Simulation summary

LaNiBi (space group F-43m) by r2SCAN meta-GGA → distance to the next valence band 0.00 eV
Ag2CrF7 (space group C2/c) by r2SCAN+U → elastic constant (C11) 172 GPa, elastic constant (C12) 73.1 GPa, elastic constant (C13) 31.4 GPa, elastic constant (C22) 111 GPa, elastic constant (C23) 33.2 GPa, elastic constant (C33) 76.0 GPa